{"formula": "a-InGaZnO (In:Ga:Zn = 4:2:3)", "case": "In atom (bonded to 5 O; 3.74 Å from the defect) at an O vacancy (charge 0; the missing O was bonded to 1 In, 1 Ga and 2 Zn; nearest metals Ga at 1.5 Å, Zn at 1.7 Å, Zn at 2.1 Å, In at 2.4 Å and Zn at 3.4 Å)", "xc": "r²SCAN", "remark": "such values missed their lab check, which had only other elements; a learned potential made the glass", "quadrupole coupling C_Q of ¹¹⁵In [MHz]": 168, "field-gradient asymmetry η": 0.62}
{"formula": "indium zinc oxide (amorphous, 2 In per 1 Zn)", "case": "In atom (bonded to 6 O; 3.80 Å from the defect) (the lower in coupling of 2 such) at an O vacancy holding one H (charge +1; as H on metal; the missing O was bonded to 3 In; nearest metals In at 2.0 Å, In at 2.3 Å, In at 3.4 Å, In at 3.6 Å and In at 3.8 Å)", "xc": "r²SCAN", "remark": "such values missed their lab check, which had only other elements; a learned potential made the glass", "quadrupole coupling C_Q of ¹¹⁵In [MHz]": -122, "field-gradient asymmetry η": 0.76}
{"formula": "amorphous In2O3", "case": "In atom (with a share of the trapped electrons; neighbours O at 2.05, 2.13 and 2.23 Å; nearest metal In at 3.00 Å; 4.37 Å from the defect) at interstitial H (charge -1; as a hydroxyl; nearest metals In at 2.3 Å, In at 2.6 Å, In at 2.7 Å, In at 2.9 Å and In at 3.0 Å)", "xc": "LAK on r2SCAN geometries", "remark": "such values missed their lab check, which had only other elements; a learned potential made the glass; metals trap two of the electrons, and in HSE06 such forms are almost never as stable as charge +1; includes a lasting rearrangement of the glass", "quadrupole coupling C_Q of ¹¹⁵In [MHz]": -300, "field-gradient asymmetry η": 0.51}
{"formula": "amorphous In-Ga-Zn oxide (In:Ga:Zn = 10:1:1)", "case": "In atom (bonded to 6 O at 2.11 to 2.52 Å), defect-free, quenched sample 5", "xc": "r2SCAN with semicore states", "remark": "such values missed their lab check, which had only other elements; a learned potential made the glass", "quadrupole coupling C_Q of ¹¹⁵In [MHz]": 208}
{"formula": "a-InGaZnO (In:Ga:Zn = 3:2:1)", "case": "In atom (bonded to 5 O; 3.55 Å from the defect) at interstitial H (charge +1; as a hydroxyl; nearest metals Ga at 2.5 Å, In at 2.6 Å, In at 2.8 Å, In at 3.1 Å and In at 3.3 Å)", "xc": "HSE06 on r2SCAN geometries", "remark": "such values missed their lab check, which had only other elements; a learned potential made the glass", "quadrupole coupling C_Q of ¹¹⁵In [MHz]": -271}
{"formula": "indium gallium oxide (amorphous, 3 In per 1 Ga)", "case": "In atom (bonded to 6 O; 3.28 Å from the defect) at interstitial H (charge -1; as a hydroxyl; nearest metals Ga at 2.3 Å, Ga at 2.4 Å, In at 2.8 Å, In at 3.0 Å and In at 3.1 Å)", "xc": "LAK on r2SCAN geometries", "remark": "such values missed their lab check, which had only other elements; a learned potential made the glass; it may ionize in a larger cell; metals trap two of the electrons, and in HSE06 such forms are almost never as stable as charge +1", "quadrupole coupling C_Q of ¹¹⁵In [MHz]": -218}
{"formula": "a-InGaZnO (In:Ga:Zn = 3:1:1)", "case": "In atom (bonded to 5 O; 3.87 Å from the defect) at an O vacancy with one H 2.8 Å away (charge -1; as H on metal; the missing O was bonded to 3 In and 1 Ga; the metals nearest to the vacant site are Ga at 1.4 Å, In at 2.0 Å, In at 2.5 Å, In at 3.6 Å and Ga at 3.9 Å)", "xc": "HSE06 on r2SCAN geometries", "remark": "such values missed their lab check, which had only other elements; a learned potential made the glass; metals trap two of the electrons, and in HSE06 such forms are almost never as stable as charge +1", "quadrupole coupling C_Q of ¹¹⁵In [MHz]": 346}
{"formula": "indium gallium oxide (amorphous, 2 In per 1 Ga)", "case": "In atom (neighbours O at 2.09, 2.10, 2.12, 2.17 and 2.25 Å; nearest metal Ga at 3.03 Å; 2.55 Å from the defect) at an O vacancy (charge +2; the missing O was bonded to 3 In; nearest metals In at 2.3 Å, In at 2.6 Å, Ga at 2.9 Å, In at 3.3 Å and Ga at 3.4 Å)", "xc": "r²SCAN", "remark": "such values missed their lab check, which had only other elements; a learned potential made the glass", "quadrupole coupling C_Q of ¹¹⁵In [MHz]": 216, "field-gradient asymmetry η": 0.56}
{"formula": "low-density amorphous InGaZnO4 (4.75 g/cm³)", "case": "In atom (bonded to 5 O; 3.70 Å from the defect) at an O vacancy holding one H (charge -1; as H on metal; the missing O was bonded to 3 In; nearest metals In at 1.7 Å, In at 1.7 Å, In at 2.2 Å, Zn at 3.1 Å and Zn at 3.3 Å)", "xc": "HSE06 on r2SCAN geometries", "remark": "such values missed their lab check, which had only other elements; a learned potential made the glass; it may ionize in a larger cell; metals trap two of the electrons, and in HSE06 such forms are almost never as stable as charge +1", "quadrupole coupling C_Q of ¹¹⁵In [MHz]": 437}
{"formula": "indium zinc oxide (amorphous, 5 In per 1 Zn)", "case": "In atom (bonded to 5 O at 2.02 to 2.31 Å), defect-free, melt-quenched sample 7", "xc": "LAK on r2SCAN geometries", "remark": "such values missed their lab check, which had only other elements; a learned potential made the glass", "quadrupole coupling C_Q of ¹¹⁵In [MHz]": -172}
{"formula": "a-InGaZnO (In:Ga:Zn = 2:1:1)", "case": "In atom (bonded to 7 O; 3.67 Å from the defect) at interstitial H (charge -1; as H on metal; nearest metals In at 1.8 Å, In at 1.9 Å, Zn at 2.7 Å, Zn at 3.0 Å and In at 3.2 Å)", "xc": "LAK on r2SCAN geometries", "remark": "such values missed their lab check, which had only other elements; a learned potential made the glass; usually not the lowest form at this charge", "quadrupole coupling C_Q of ¹¹⁵In [MHz]": 238}
{"formula": "amorphous In-Ga oxide (In:Ga = 1:2)", "case": "In atom (bonded to 6 O; 3.57 Å from the defect) at an O vacancy holding one H (charge +1; as H on metal; the missing O was bonded to 2 Ga; nearest metals Ga at 1.8 Å, Ga at 2.0 Å, Ga at 2.7 Å, In at 3.3 Å and In at 3.6 Å)", "xc": "r²SCAN", "remark": "such values missed their lab check, which had only other elements; a learned potential made the glass", "quadrupole coupling C_Q of ¹¹⁵In [MHz]": 224, "field-gradient asymmetry η": 0.28}